First-principles data

Crystal & Space group & Case & Theory & Remark & Result \\
\hline
Fr2BiF6 & - & (10-11) film, about 8 Å thick (on the ordered crystal's own axes), with Cl for the outermost F & PBEsol & - & average distance from each atom to its closest neighbor 2.462 Å; thickness d from the bottommost to the topmost atom 7.843 Å; first-neighbor distance from a substitutional site to the film's host atoms 2.580 Å \\
MgMoO4 & C2/c & sheet, 1 layer & HSE06+D3 & - & average distance from each atom to its closest neighbor 1.825 Å; thickness d from the bottommost to the topmost atom 4.383 Å; lattice parameter a 4.812 Å; lattice parameter b 4.857 Å \\
RbNbCl6 & R-3m & (11-20) surface, 19.2 Å film & HSE06 & - & average distance from each atom to its closest neighbor 2.487 Å; distance between the top and bottom atomic planes of the slab 18.32 Å; shortest interatomic distance d$_{min}$ 2.326 Å \\
TiSe$_2$ & R-3m & two-dimensional crystal, 3-layer & r2SCAN+D3(BJ) & - & average distance from each atom to its closest neighbor 2.547 Å; thickness d from the bottommost to the topmost atom 15.55 Å; mean interlayer distance 6.248 Å \\
Sr$_5$Si$_4$(010) slab & C2/m & 9.6 Å thin film & r2SCAN & - & average distance from each atom to its closest neighbor 2.838 Å; distance between the top and bottom atomic planes of the slab 7.802 Å; shortest interatomic distance d$_{min}$ 2.365 Å \\
MoWTaSi$_6$(110) slab & I4mm & 6.8 Å thin film & r2SCAN & - & average distance from each atom to its closest neighbor 2.559 Å; distance between the top and bottom atomic planes of the slab 4.637 Å; shortest interatomic distance d$_{min}$ 2.490 Å \\
BiSnNi & - & film with its surfaces parallel to the (11-20) planes, ca. 8 Å thick, in the ordered crystal's own setting, outermost Sn sites occupied by Sb & PBEsol & - & average distance from each atom to its closest neighbor 2.568 Å; thickness d from the bottommost to the topmost atom 6.615 Å; first-neighbor distance from a substitutional site to the film's host atoms 2.479 Å \\
Mo$_9$Ta$_2$(100) slab & P-1 & 15.5 Å thin film & r2SCAN & - & average distance from each atom to its closest neighbor 2.671 Å; distance between the top and bottom atomic planes of the slab 14.62 Å; shortest interatomic distance d$_{min}$ 2.513 Å \\
Ga$_2$V$_3$TaC$_2$(11-20) slab & P3m1 & 5.9 Å thin film & r2SCAN & - & average distance from each atom to its closest neighbor 2.127 Å; distance between the top and bottom atomic planes of the slab 4.606 Å; shortest interatomic distance d$_{min}$ 1.914 Å \\
Cu$_4$Pd$_4$Mn & - & film with its surfaces parallel to the (110) planes, ca. 11 Å thick, in the ordered crystal's own setting, outermost Cu sites occupied by Au & PBEsol & - & average distance from each atom to its closest neighbor 2.584 Å; thickness d from the bottommost to the topmost atom 9.475 Å; first-neighbor distance from a substitutional site to the film's host atoms 2.670 Å \\
MnCr2TeO8 & Cmmm & (100) surface, 9.5 Å film & r2SCAN & not the ground state & average distance from each atom to its closest neighbor 1.867 Å; distance between the top and bottom atomic planes of the slab 8.641 Å; shortest interatomic distance d$_{min}$ 1.759 Å \\
AuTiZr$_2$(110) slab & P4/mmm & 6.6 Å thin film & r2SCAN & - & average distance from each atom to its closest neighbor 2.905 Å; distance between the top and bottom atomic planes of the slab 4.502 Å; shortest interatomic distance d$_{min}$ 2.815 Å \\